{"compound": "VCu4Ru4", "space_group": "I4/mmm", "method": "HSE06", "remark": "doubtful: it includes the strain energy of another functional's geometry", "formation energy [eV per atom]": 0.20}
{"compound": "BaSrCa2Te8", "space_group": "P422", "method": "TPSS", "remark": "doubtful: it includes the strain energy of another functional's geometry", "formation energy [eV per atom]": -1.20}
{"compound": "In3Ga5P8", "space_group": "#42", "method": "HSE06", "remark": "doubtful: it includes the strain energy of another functional's geometry", "formation energy [eV per atom]": -0.42}
{"compound": "Mg6CoNiAu4", "space_group": "#139", "method": "r²SCAN", "formation energy [eV per atom]": -0.40}
{"compound": "CrRu5Al4", "space_group": "#123", "method": "r2SCAN+rVV10", "remark": "doubtful: it includes the strain energy of another functional's geometry", "formation energy [eV per atom]": -0.56}
{"compound": "AgCuIn2Se2Te2", "space_group": "C2", "method": "PBEsol", "formation energy [eV per atom]": -0.29}
{"compound": "WMo2S3Te3", "space_group": "Cm", "method": "LDA", "remark": "doubtful: it includes the strain energy of another functional's geometry", "formation energy [eV per atom]": -0.60}
{"compound": "Ag5In2Sn2", "space_group": "P-1", "method": "optPBE-vdW", "remark": "doubtful: it includes the strain energy of another functional's geometry", "formation energy [eV per atom]": 0.07}
{"compound": "In3GaAl2As2Sb4", "space_group": "#1", "method": "MS2", "remark": "doubtful: it includes the strain energy of another functional's geometry", "formation energy [eV per atom]": -0.20}
{"compound": "Sc4Co", "space_group": "#87", "method": "PBEsol", "formation energy [eV per atom]": -0.14}
{"compound": "Ti2Sn", "space_group": "#194", "method": "r2SCAN-L", "remark": "doubtful: it includes the strain energy of another functional's geometry", "formation energy [eV per atom]": -0.31}
{"compound": "ScRu4Sn6", "space_group": "#121", "method": "optB86b-vdW", "remark": "doubtful: it includes the strain energy of another functional's geometry", "formation energy [eV per atom]": -0.26}
{"compound": "ZrSnS4", "space_group": "#8", "method": "r2SCAN+D3(BJ)", "formation energy [eV per atom]": -1.16}
{"compound": "Cd5STe4", "space_group": "#87", "method": "MACE-MPA-0 (machine-learned potential)", "formation energy [eV per atom]": -0.33}
{"compound": "KScSeTe", "space_group": "#160", "method": "HSE06", "formation energy [eV per atom]": -1.63}
{"compound": "Sc6Zn6SnSi2", "space_group": "C2/m", "method": "LDA", "formation energy [eV per atom]": -0.50}
{"compound": "GeSbTe3", "space_group": "#160", "method": "PET-MAD-S 1.6 (machine-learned potential)", "remark": "doubtful: it includes the strain energy of another functional's geometry", "formation energy [eV per atom]": -0.07}
{"compound": "LiScSi2O6 clinopyroxene", "space_group": "#15", "method": "r2SCAN+D3(BJ)", "formation energy [eV per atom]": -3.21}
{"compound": "Pu2ZnPd3", "space_group": "#166", "method": "r²SCAN", "remark": "doubtful: it includes the strain energy of another functional's geometry", "formation energy [eV per atom]": -0.68}
{"compound": "Nb4CoPt3Ge4", "space_group": "Pm", "method": "SevenNet-l3i5 (machine-learned potential)", "formation energy [eV per atom]": -0.54}
{"compound": "SnGeTe2", "space_group": "#160", "method": "rev-vdW-DF2", "formation energy [eV per atom]": -0.16}
{"compound": "Cu4CoSn2S7", "space_group": "#5", "method": "r²SCAN", "remark": "not the ground state", "formation energy [eV per atom]": -0.47}
{"compound": "InGa3Se4", "space_group": "#221", "method": "r²SCAN", "formation energy [eV per atom]": -0.42}
{"compound": "GdCuGa3", "space_group": "I4mm", "method": "PBEsol", "formation energy [eV per atom]": -0.54}